C14H6CaCuN2O8 (space group P2_1/c) was studied in r²SCAN+rVV10, where its formation energy equals -0.65 eV per atom.

Within DFT (r2SCAN), Th2PuS3 (space group C2/m) is found to have a formation energy of -2.08 eV per atom.

Sr5La5CuNi4O20 (space group P1) was studied in r²SCAN+U, where its formation energy equals -2.65 eV per atom.

InNpO6H2 (space group P-1) was studied in DFT (r2SCAN), where its formation energy equals -1.92 eV per atom.

Within r²SCAN+rVV10, C9H12ClN3O3Zn (space group P-1) is found to have a formation energy of -0.37 eV per atom.

Within DFT (r2SCAN), SnAu2Y2 (space group P4_2/mnm) is found to have a formation energy of -0.92 eV per atom.

C14H12N4O3 (space group P-1) was studied in r²SCAN+rVV10, where its formation energy equals -0.17 eV per atom.

PbNa2TeSe (space group Cmcm) was studied in r²SCAN+rVV10, where its formation energy equals -0.87 eV per atom.

Within DFT (r2SCAN), EuRb3Sb2O6 (space group P-3m1) is found to have a formation energy of -2.01 eV per atom.

Ga5Co2La (space group Immm) was studied in DFT (r2SCAN), where its formation energy equals -0.41 eV per atom.

Pd2EuGe (space group Pnma) was studied in DFT (r2SCAN), where its formation energy equals -0.80 eV per atom.

MnCa2Te3 (space group Cmcm) was studied in r²SCAN+rVV10, where its formation energy equals -1.39 eV per atom.

Within r²SCAN+rVV10, ZrNpSr2S6 (space group P2_1/c) is found to have a formation energy of -2.10 eV per atom.

Within r²SCAN+rVV10, C18H16FNO (space group P2_1) is found to have a formation energy of -0.07 eV per atom.

Within DFT (r2SCAN), Y5Pt2 (space group C2/c) is found to have a formation energy of -0.86 eV per atom.

AlBiO3 (space group Pmc2_1) was studied in DFT (r2SCAN), where its formation energy equals -2.26 eV per atom.

Within DFT (r2SCAN), Pt3Pd4V (space group Immm) is found to have a formation energy of -0.28 eV per atom.

Within DFT (r2SCAN), Fe9CeSi4 (space group I4/mcm) is found to have a formation energy of -0.29 eV per atom.

Within r²SCAN+rVV10, CoTi4Te8 (space group C2/m) is found to have a formation energy of -0.74 eV per atom.

NaThO(AsO4) (space group C2/c) was studied in DFT (r2SCAN), where its formation energy equals -2.54 eV per atom.

Within DFT (r2SCAN), Ir3Ca2Ge5 (space group Ibam) is found to have a formation energy of -0.63 eV per atom.

Within DFT (r2SCAN), ZnPd8Sb2 (space group Immm) is found to have a formation energy of -0.42 eV per atom.

Within r²SCAN+U, CaMnO5As (space group P2_12_12_1) is found to have a formation energy of -2.25 eV per atom.

Within r²SCAN+rVV10, C15H10ClNOS2 (space group P-1) is found to have a formation energy of -0.05 eV per atom.

Within r²SCAN+rVV10, CdCaCs2P2 (space group P-4m2) is found to have a formation energy of -0.79 eV per atom.

Ag2Pd6S (space group Fm-3m) was studied in DFT (r2SCAN), where its formation energy equals -0.17 eV per atom.

Within DFT (r2SCAN), PtPd2Co (space group P4mm) is found to have a formation energy of -0.08 eV per atom.

Within r²SCAN+rVV10, Bi2Ga2Cs (space group I4/mmm) is found to have a formation energy of -0.27 eV per atom.

Within r²SCAN+U+rVV10, ZrCu2NaCl8 (space group P-1) is found to have a formation energy of -1.50 eV per atom.

Within r²SCAN+rVV10, C14H11Cl2NO (space group P-1) is found to have a formation energy of -0.10 eV per atom.

In2PdLa6 (space group P-62m) was studied in DFT (r2SCAN), where its formation energy equals -0.50 eV per atom.

Pa2CmO6 (space group P-3m1) was studied in DFT (r2SCAN), where its formation energy equals -3.87 eV per atom.